Calculated properties

With PET-OMat-S (machine-learned potential), we obtain for BaAu2As2 (P21/m, no. 11) a bulk modulus of 68 GPa.

With r2SCAN, we obtain for TaCoIrAl5 (Pmm2, no. 25) a bulk modulus of 164 GPa.

Calculations on HfNi4Hg (F-43m, no. 216) with PBEsol yield a bulk modulus of 197 GPa.

Calculations on TaIrGe (P-42m) with PBEsol yield a bulk modulus of 198 GPa.